First-principles data

Crystal & Space group & Case & Functional & Calculated band-gap energy [eV] \\
\hline
monoclinic PbSnNb₁₀ & C2/m & -1.5% uniaxial strain along [100] & HSE06 & 0.00 \\
tetragonal Ga₂GeTe & I4̄2d & at 4 GPa & HSE06 & 1.36 \\